DFT results

| Compound | Space group | Theory | Remark | Electronic thermal conductivity by Wiedemann Franz at 300 K [W/(m K)] | Bulk over shear modulus | Longitudinal sound speed [km/s] | Transverse sound speed [km/s] | Mean sound speed [km/s] | Debye temperature [K] | Minimum lattice thermal conductivity [W/(m K)] |
|---|---|---|---|---|---|---|---|---|---|---|
| BaPtZn | P-6m2 | r²SCAN | metallic, and in good metals electrons carry most of the heat | 40 | 2.62 | 3.23 | 1.63 | 1.82 | 183 | 0.41 |